Calculated properties

## orthorhombic CdTeO₃ (space group Pbca, No. 61)
HSE06 results
theoretical least direct gap: 3.54 eV

## monoclinic Ga(SeO₄)F (space group C2/c, No. 15)
QSGW results
least direct gap by QSGW: 8.04 eV

## tetragonal Lu₄SiAsSe₂ (space group I-4m2, No. 119)
PBEsol results
formation energy: -1.5 eV per atom

## orthorhombic KVWO₆ (space group Pna2₁, No. 33)
r2SCAN results
formation energy: -2.4 eV per atom

## D019 WIr₃, spin-orbit: if heavy
the Boltzmann equation for a metal (r²SCAN, scaled by Ziman's formula, with PBEsol's spin-orbit correction) results
phonon-limited resistivity at 77 K by Ziman's formula in r2SCAN, with any correction for spin-orbit coupling: 3.24 μΩ cm

## orthorhombic Sc₃Hf₂Pt₂Au₃Sn₅ (space group Imm2, No. 44), temperature: 300, bands: hse06, carriers: holes, doping: 19
strained cells' stresses (r²SCAN) results
longitudinal modulus, as AMSET was given it: 198 GPa

## tetragonal Li₃UF₆ (space group P4/nmm, No. 129)
r²SCAN+U results
formation energy: -3.4 eV per atom

## orthorhombic Ca₂AgBiTe₄ (space group Cmmm, No. 65), pair: Ag Ca
a learned potential results
cost of the cheapest exchange of two atoms by a learned potential, in cells that it relaxed and DFT didn't: 0.53 eV
height of the lowest other order in the smallest cells, or in any if it lies clearly below the crystal, by a learned potential, in cells that it relaxed and DFT didn't: 81 meV per atom

## Pt2BeGa2 (space group P-3m1)
PBEsol results
net magnetic moment: 0.0 μB per atom

## orthorhombic RbNaMgCl₄ (space group Pmc2₁, No. 26)
r2SCAN results
electronic permittivity by r2SCAN: 2.58

## rutile NbO2 (space group P42/mnm)
r2SCAN results
least plasma energy over polarisations: 3.07 eV
ratio of the second-greatest to the greatest of the three principal plasma energies: 0.46
share of sunlight that a flat surface absorbs: 56 %
transmittance of daylight through a film 10 nm thick: 89 %
plasmonic quality −ε1/ε2 at 633 nm: 0.28
reflectance at 633 nm: 35 %

## orthorhombic Cu₃O₂ (space group Cmmm, No. 65), temperature: 300
r²SCAN+U results
remark: without scattering by spins
lattice thermal conductivity in its best direction at 300 K by the Boltzmann equation in r2SCAN+U: 15.10 W/(m K)
mean lattice thermal conductivity with one isotope of each element at 300 K by the Boltzmann equation in r2SCAN+U: 9.96 W/(m K)
lattice thermal conductivity along a at 300 K by the Boltzmann equation in r2SCAN+U: 7.36 W/(m K)
lattice thermal conductivity along b at 300 K by the Boltzmann equation in r2SCAN+U: 6.92 W/(m K)
lattice thermal conductivity along c at 300 K by the Boltzmann equation in r2SCAN+U: 15.10 W/(m K)

## orthorhombic GdAlO₃, temperature: 300
Boltzmann equation in the hybrid HSE06 results
remark: without scattering by spins
mean lattice thermal conductivity at 300 K by the Boltzmann equation in HSE06: 10.10 W/(m K)
lattice thermal conductivity in its worst direction at 300 K by the Boltzmann equation in HSE06: 8.76 W/(m K)
ratio of the best direction's lattice thermal conductivity to the worst's at 300 K by the Boltzmann equation in HSE06: 1.24

## cubic Cu₆TiWTe₈ (space group F-43m, No. 216)
r2SCAN results
net magnetic moment: 0.0 μB per atom

## trigonal LiThAgAs₂ (space group P3m1, No. 156)
HSEsol, of the electrons alone, at long wavelengths results
birefringence: 0.215
refractive index: 3.531

## monoclinic K₂LiVO₄ (space group P2₁/c, No. 14)
r2SCAN results
formation energy: -2.4 eV per atom